compound & symmetry & system & method & V displacement from the ideal lattice site [Å] \\
\hline
bixbyite In2O3 & Ia-3 & V on In's site, C2-symmetric In site, charge +2 & r2SCAN & 0.13 \\